Q: What does HSEsol give for Al3 In3 S1 Se1 Te4 [Cm] (remark: doubtful: it includes the strain energy of another functional's geometry)?
A: The mixing energy relative to In<sub>3</sub>Al<sub>3</sub>S<sub>2</sub>Te<sub>4</sub> and In<sub>3</sub>Al<sub>3</sub>Se<sub>2</sub>Te<sub>4</sub> in the Cm structure is 0.193 meV/atom.